First-principles data

| Compound | Symmetry | Method | Electron effective mass [electron masses] |
|---|---|---|---|
| K3La2AcS6 | C2/m | r2SCAN+rVV10 | 0.67 |
| TlInAl2Cl8 | R-3 | r2SCAN+rVV10 | 1.30 |
| Cs1 K1 Mo1 Se4 | P21/m, monoclinic | r2SCAN+rVV10 | 2.10 |
| Li3Ni2CoO6 | C2/m | r2SCAN+U | 3.20 |